| Formula | Symmetry | Case | Theory | Volume [Å³/atom] |
|---|---|---|---|---|
| MoWC2 (molybdenum tungsten carbide) | P-6m2, #187 | - | LDA | 10 |
| Rb2PbCd2Se4 (rubidium lead cadmium selenide) | C2/m, #12 | at 6 gigapascals | PBEsol | 26 |